When Au$_{\mathrm{Ge}}$ in chalcopyrite zinc germanium diphosphide (I$\bar{4}$2d) (1 out of 8) is calculated with r2SCAN meta-GGA (remark: doubtful), the energy of substitution is 2.0 eV. We ran HSE06 hybrid DFT on Ag$_{\mathrm{Cd}}$ (next to 1 S and 3 Se) in HgCd$_5$S$_2$Se$_4$ (P3) (1 out of 15) and found that its calculated widest DOS gap near the Fermi level E$_F$ is 1.017 eV, its calculated energy separation between the highest filled and lowest empty states is 0.000 eV and its highest spin magnetic moment among all atomic sites is 0.149 μB. When Bi$_{\mathrm{V}}$ in A15 AuV$_3$ (Pm$\bar{3}$n) (1 out of 24) is calculated with MS-B86bl, the density of electronic states g(E) within roughly 0.4 eV on either side of the Fermi level is 1.240 states/eV per atom. When V$_{\mathrm{Sr}}^{0}$ (next to 4 Ge, 4 Mg and 1 Si) in Mg$_2$Sr$_2$SiGe (P4mm) (24 atoms per supercell, pure elements as reference) is calculated with HSE06 hybrid DFT (remark: doubtful: it includes the strain energy of another functional's geometry), the formation energy is 2.9 eV. When a neutral Sc-on-La antisite (site 2 of 2) in La3Y12Sc (P4/mmm) (32-atom cell) is calculated with r2SCAN+SOC, the density of electronic states g(E) within roughly 0.4 eV on either side of the Fermi level is 1.623 states/eV per atom. When a sheet of YFeF6 (C2/m) (2 layers) is calculated with rVV10, the cleaving energy is -0.1 J m-2. We ran HSE06 hybrid DFT on the zirconium molybdenum nitride ZrMoN$_2$ (R$\bar{3}$) and found that its density of electronic states g(E) within roughly 0.4 eV on either side of the Fermi level is 0.217 states/eV per atom. We ran HSE06 hybrid DFT on the (100) surface plane of intermetallic SrMg$_6$La$_5$ (Immm) (film thickness 8.3 Å) and found that its electron work function is 3.1 eV. When MnFe4Co3 (R-3m) is calculated with r2SCAN+rVV10, the density of electronic states g(E) within roughly 0.4 eV on either side of the Fermi level is 0.455 states/eV per atom, the spin polarization ratio near the Fermi energy is -24.75 % and the highest spin magnetic moment among all atomic sites is 3.181 μB. When the niobium cobalt silicide NbCoSi (F$\bar{4}$3m) is calculated with DFT-LDA, the directional harmonic mean hole mass ⟨1/m$_h$*⟩⁻¹ is 0.535 m_e. When a (010) film of CaO3 (about 9 Å thick, with Se for the outermost O) is calculated with r2SCAN meta-GGA, the ionization potential is 6.1 eV. We ran HSE06 hybrid DFT on the (10$\bar{1}$0) surface plane of rubidium lithium rhodium bromide Rb$_2$LiRhBr$_6$ (P$\bar{3}$m1) (film thickness 12.6 Å) and found that its electron affinity (EA) is 3.2 eV. We ran r2SCAN meta-GGA on a (001) surface slab of intermetallic CaPd$_2$Sn (slab thickness of about 11 Å, indexed in the ordered cell, Ca atoms nearest the surface replaced with Sr) and found that its density of electronic states g(E) within roughly 0.2 eV on either side of the Fermi level is 0.377 states/eV per atom. When the (100) surface plane of barium gold tin antimonide BaAu$_2$SnSb (I$\bar{4}$m2) (film thickness 9.4 Å) is calculated with r2SCAN meta-GGA, the average nearest-neighbour interatomic distance is 2.901 angstrom, the geometric slab thickness excluding atomic radii is 7.185 angstrom and the shortest interatomic distance d$_{min}$ is 2.737 angstrom. We ran r2SCAN meta-GGA on PtCo2Cu3 (Pm) and found that its magnetic moment is 0.7 Bohr magnetons per atom. We ran r2SCAN+D3(BJ) on Sn$_4$TaS$_7$Se$_3$ (P3m1) and found that its cell length a is 3.648 angstrom and its lattice constant c is 30.16 angstrom.